Calculated properties

SrZn₂ intermetallic (space group P6/mmm), In atom occupying a Zn lattice site, 1 in 24 by r2SCAN => ΔE_sub -0.43 eV
GaAl₃As₄ (gallium aluminum arsenide) (space group I4̄2m), Si atom occupying an Al lattice site (site 1 of 2), 1 in 15 by PBEsol (remark: doubtful) => ΔE_sub 1.57 eV
Sc₅ZrP₆ (scandium zirconium phosphide) (space group C2/m), (010) facet, 5.6 Å film by r2SCAN => nearest-neighbor distance averaged over all atoms 2.604 angstrom, film thickness (nucleus to nucleus) 3.902 angstrom, shortest nearest-neighbor distance 2.546 angstrom
Ta₃FeS₆ (tantalum iron sulfide) (space group P6₃22), Mn atom occupying a Fe lattice site, 1 in 4 by PBEsol => cell length a 5.677 angstrom, unit cell dimension c 11.65 angstrom, average distance from the dopant site to its 6 nearest neighbors 2.440 angstrom, per-atom volume change ΔV/V_0 2.439 %
CdSiP2 (space group I-42d), (110) surface, 6.0 Å film by HISS+SOC => theoretical minimum direct band gap 1.469 eV [measured: bulk CdSiP2 (I-42d): smallest direct gap = 2.65 eV (298 K)]
Ba₃O₂ (barium oxide) (space group I4₁md), (110) facet, 8.2 Å film by TM (remark: doubtful: it includes the strain energy of another functional's geometry) => γ_surf 0.31 J/m^2
CuAgZnZrSe₄ (space group C2) by HSE06 (remark: doubtful: it includes the strain energy of another functional's geometry) => enthalpy of mixing ΔH_mix from the Fmm2 end members Cu₂ZnZrSe₄ and Ag₂ZnZrSe₄ 1.218 meV per atom
Al₃As₂Sb (space group P6₃mc) by HLE16 => hole effective mass (harmonic mean over directions) 0.289 mₑ
Tl₂TcCl₆ (thallium technetium chloride) (space group Fm3̄m), neutral Tl-on-Tc antisite, 36-atom cell, from the pure elements by MACE-MPA-0 (machine-learned potential) => formation enthalpy 1.07 eV
TiSn₃S₄Se₄ (space group C2) by r2SCAN => cell length a 12.88 angstrom, lattice parameter b 7.516 angstrom, unit cell dimension c 7.427 angstrom
MgRuCoSi (space group F-43m), (110) surface, 12.3 Å film by HSE06 => mean density of states in a window of roughly ±0.2 eV centred on E_F 0.334 states/eV per atom
MnTeMoO₆, S atom occupying an O lattice site (3-fold site) in a sheet, 1 in 24 by r2SCAN (remark: not the ground state; doubtful) => E_vac − E_VBM 6.15 eV
VNi₅In intermetallic (space group P4/mmm), neutral vanadium-on-Ni antisite (10-fold site), 28-atom cell by SOGGA11 => mean density of states in a window of roughly ±0.4 eV centred on E_F 0.787 states/eV per atom, degree of spin polarisation around E_F 0.76 %, total spin magnetic moment of the cell 1.475 μ_B, maximum site-projected spin moment 0.725 μ_B
LiNbO3-type ZnGeO3 (space group R3c), Rh substituting for Zn, 1 in 8 by HSE06 => ΔE_sub 3.57 eV
Ba4Sr4Ca5 (space group I4/m), (100) surface, 14.8 Å film by r²SCAN+D3(BJ) (remark: doubtful: it includes the strain energy of another functional's geometry) => γ_surf 0.43 J/m^2
ZrTaSnSe6 (space group Cm), sheet, 1 layer by rVV10 => enthalpy of formation -0.66 eV/atom
1T-titanium(IV) sulfide, 2D sheet, 2 layers by rev-vdW-DF2 => E_vac − E_F 5.98 eV
Rb4Cd2PbSn (space group Amm2) by vdW-DF-cx => enthalpy of formation -0.25 eV/atom
RhCo3Pt (space group R3m), (11-20) surface, 5.2 Å film by r2SCAN => γ_surf 2.16 J/m^2
Ba₂LuWO₆ (barium lutetium tungsten oxide) (space group Fm3̄m) by r2SCAN => mean density of states in a window of roughly ±0.4 eV centred on E_F 0.318 states/eV per atom
Mg₂Au₉Ag intermetallic (space group P4/mmm), Cd atom occupying a Mg lattice site, 1 in 4 by vdW-DF-C09 => mean density of states in a window of roughly ±0.4 eV centred on E_F 0.280 states/eV per atom
Ba4Nb3O10 (space group I4/mmm), neutral Ba vacancy (12-fold site), 34-atom cell, from the pure elements by r2SCAN => formation enthalpy 2.94 eV
vanadium(III) oxyfluoride (VOF) (space group Pnma) by PBEsol => magnetic moment 0.67 μ_B/atom
Ba2MgAu3Ge4 (space group P-4m2), Bi substituting for Ge (site 1 of 3), 1 in 16 by r2SCAN => ΔE_sub 0.26 eV